{"formula": "Ge2SeTe", "case": "2D sheet, +2% biaxial strain in its plane", "xc": "DFT-LDA", "hole conductivity effective mass (directional harmonic mean) [m0]": 0.131, "elastic strain energy [meV/atom]": 7.331, "average in-plane stress (tensile positive) [N/m]": 2.629}
{"formula": "CdHg3Te4", "sg": "P-4m2", "case": "+1.5% shear strain between [100] and [001]", "xc": "Stillinger-Weber (force field)", "lowest optical-branch frequency at the BZ center (negative for an imaginary mode) [cm^-1]": 37.23}
{"formula": "Sr2AlSbO6", "sg": "Fm-3m", "case": "at 5 GPa", "xc": "PBE+D4", "electron effective mass m* [m0]": 0.31}
{"formula": "TiNbMo2", "sg": "Fm-3m", "xc": "GGA-PBEsol", "ρ [g/cm^3]": 8.758, "mean nearest-neighbour distance [angstrom]": 2.736, "lattice constant a [angstrom]": 6.319, "mean distance between the molybdenum site and the 8 closest atoms [angstrom]": 2.736}
{"formula": "Ti2Ag", "sg": "I4/mmm", "case": "at 3 GPa", "xc": "GGA-PBEsol", "density of states within about 0.2 eV of the Fermi energy [states/eV per atom]": 0.727, "avg. Fermi velocity vF [10⁵ m/s]": 3.277}
{"formula": "C", "sg": "Fd-3m", "case": "-2% biaxial strain in the (001) plane", "xc": "GGA-PBEsol", "remark": "without LO-TO splitting", "maximum zone-center phonon frequency (no LO-TO splitting) [cm^-1]": 1356, "measured": "unstrained C (diamond, Fd-3m): highest zone-centre phonon = 1332 cm⁻¹ (single crystal, Raman)"}
{"formula": "ZrNiCu", "sg": "P-62m", "xc": "GGA-PBEsol", "remark": "doubtful: it includes the strain energy of another functional's geometry", "heat of formation [eV/atom]": -0.32}
{"formula": "MnFeTi2O6", "sg": "R3", "xc": "WC", "density of states within about 0.2 eV of the Fermi energy [states/eV per atom]": 0.401, "spin polarization near the Fermi level [%]": 92.75, "maximum site-projected spin moment [μ_B]": 3.858}
{"formula": "SrAgAs", "sg": "P63/mmc", "case": "+2.4% uniaxial strain along [1-100]", "xc": "DFT-LDA", "computed band gap Eg [eV]": 0.00}
{"formula": "Sc2PbSnO6", "sg": "R3", "xc": "GGA-PBE", "volume per atom [A^3/atom]": 13.5}
{"formula": "Li2TaNbO6", "sg": "R-3", "case": "at 12 GPa", "xc": "GGA-PBEsol", "remark": "doubtful", "hole conductivity effective mass (directional harmonic mean) [m0]": 1.628}
{"formula": "SiS2", "case": "2D sheet", "xc": "HSEsol", "E_vac − E_CBM [eV]": 3.55}